DFT results

(10$\bar{1}$1)-oriented rhombohedral LaAg$_3$Sb$_2$S$_6$ surface in R3, No. 146 by r²SCAN+rVV10 → surface energy 0.38 J/m²
triclinic UO$_2$(SO$_4$) in P$\bar{1}$, No. 2, (100)-oriented surface by r²SCAN+rVV10 → surface energy 0.11 J/m²
(0001)-oriented rhombohedral (COTe)(CO$_2$)$_7$ surface in R3, No. 146 by DFT (r2SCAN) → surface energy 0.01 J/m²
(001)-oriented tetragonal Mo$_2$N surface in I4$_1$/amd, No. 141 by DFT (r2SCAN) → surface energy 1.96 J/m²
(112)-oriented tetragonal RbYTe$_4$ surface in P4/nbm, No. 125 by r²SCAN+rVV10 (remark: may be polar) → surface energy 0.49 J/m²
(110)-oriented tetragonal Ag$_2$HgGeS$_4$ surface in I$\bar{4}$2m, No. 121 by DFT (r2SCAN) → surface energy 0.37 J/m²
(10$\bar{1}$0)-oriented hexagonal Ni$_3$Ga$_2$Sn surface in P$\bar{6}$m2, No. 187, no spin by DFT (r2SCAN) → surface energy 1.53 J/m²
(001)-oriented tetragonal Mg$_2$RhN$_2$ surface in I4/mmm, No. 139 by DFT (r2SCAN) → surface energy 0.94 J/m²